DFT results

| Formula | Symmetry | Case | Functional | Remark | Result |
|---|---|---|---|---|---|
| Li6Nb2O7 | P-1 | electrons | r²SCAN+SOC | The undoped crystal's own electrons and holes change the coefficient by 10 μV/K or more up to 10¹⁹ per cm³ at 600 K and up to 10²⁰ at 900 K, and the second set's often at heavier doping and lower temperature too. Those values, of which some even have their sign reversed, hang on the gap, and on giving electrons and holes the same relaxation time. r2SCAN usually makes a gap too narrow. HSE06 gives these bands a gap of 1.28 eV | S (300 K, doping 1e+18 cm⁻³) -499 μV K⁻¹; S (300 K, doping 1e+19 cm⁻³) -304 μV K⁻¹; S (300 K, doping 1e+20 cm⁻³) -130 μV K⁻¹; S (300 K, doping 1e+21 cm⁻³) -46 μV K⁻¹ |
| YAl2N3 | Cmc21 | - | r²SCAN | - | C44 104 GPa; C55 86.1 GPa; C66 65.4 GPa |
| Ge2As2Te5 | P-3m1, trigonal | - | r²SCAN+SOC | The undoped crystal's own electrons and holes change the coefficient by 10 μV/K or more up to 10¹⁸ per cm³ at 300 K, up to 10¹⁹ at 600 K and up to 10²⁰ at 900 K, and the second set's often at heavier doping and lower temperature too. Those values hang on the gap, and on giving electrons and holes the same relaxation time. r2SCAN usually makes a gap too narrow. HSE06 gives these bands a gap of 0.37 eV | S (undoped, 300 K) 50 μV K⁻¹; S (undoped, 600 K) 30 μV K⁻¹; S (undoped, 900 K) -2 μV K⁻¹ |
| L10 PdZn | P4/mmm | - | r²SCAN | - | ħω_p,a 6.4 eV; plasma frequency ωp along c 9.2 eV |
| CsGdMo2O8 | P2/c, monoclinic | at 300 K | r²SCAN | - | percentage ratio of third-order to harmonic forces under classical thermal sampling 14; four-phonon share of heat-carrying phonon scattering in per cent 12; percentage of κ_lat carried by phonon coherences 27 |
| Mg2ZnWN4 | I-42m, tetragonal | - | r²SCAN | signs depend on the cell's orientation | electro-optic tensor element r41 1.47 pm/V; electro-optic tensor element r63 0.99 pm/V |
| Mg2ZnN2 | C2/m, monoclinic | at 300 K | r²SCAN | - | lattice thermal conductivity κL of an individual 100 nm crystallite along the a axis 4.1 W/m·K; lattice contribution to the thermal conductivity along b within one grain of size 100 nm 5.4 W/m·K; lattice thermal conductivity along the c axis within a single 100 nm grain 4.2 W/m·K |
| KZnPO4 | Pna21, orthorhombic | - | r²SCAN | - | maximum electronic contribution to the Pockels coefficient 0.56 pm/V |